Calculated properties

| crystal | symmetry | system | functional | result |
|---|---|---|---|---|
| Mg3Ti2AlB12 | #183 | spin-orbit: if heavy | DFT (r2SCAN) | logarithmic mean energy of the phonons that couple 62.4 meV; coherence length without defects in r2SCAN, with any correction for spin-orbit coupling 2349 nm; spread of the superconducting gap over the Fermi surface in r2SCAN, with any correction for spin-orbit coupling 629 %; product of λ and the phonons' mean square energy in r2SCAN, with any correction for spin-orbit coupling 1780 meV² |
| TiNb2 | P-3m1 | - | DFT (PBEsol) | logarithmic mean energy of the phonons that couple 15.2 meV; London penetration depth without defects 58 nm; coherence length without defects 12 nm; spread of the superconducting gap over the Fermi surface 17 %; product of λ and the phonons' mean square energy 387 meV² |
| YScZr2N4 | #166 | - | DFT (PBEsol) | logarithmic mean energy of the phonons that couple 40.2 meV; London penetration depth without defects 37 nm; coherence length without defects 734 nm; spread of the superconducting gap over the Fermi surface 39 %; product of λ and the phonons' mean square energy 929 meV² |
| B19 MoRh | #51 | - | DFT (PBEsol) | logarithmic mean energy of the phonons that couple 20.5 meV; London penetration depth without defects 35 nm; coherence length without defects 352 nm; spread of the superconducting gap over the Fermi surface 87 %; product of λ and the phonons' mean square energy 237 meV² |
| rock-salt holmium monosulfide | - | - | DFT (PBEsol) | logarithmic mean energy of the phonons that couple 12.6 meV; London penetration depth without defects 35 nm; coherence length without defects 372 nm; spread of the superconducting gap over the Fermi surface 58 %; product of λ and the phonons' mean square energy 195 meV² |
| Tc5Si3 | #140 | - | DFT (PBEsol) | logarithmic mean energy of the phonons that couple 16.8 meV; London penetration depth without defects 94 nm; coherence length without defects 12 nm; spread of the superconducting gap over the Fermi surface 34 %; product of λ and the phonons' mean square energy 405 meV² |
| CaNbN2 | #166 | - | DFT (PBEsol) | logarithmic mean energy of the phonons that couple 22.3 meV; London penetration depth without defects 58 nm; coherence length without defects 16 nm; spread of the superconducting gap over the Fermi surface 21 %; product of λ and the phonons' mean square energy 1347 meV² |
| Y3CO | Fddd | - | DFT (PBEsol) | logarithmic mean energy of the phonons that couple 25.3 meV; product of λ and the phonons' mean square energy 345 meV² |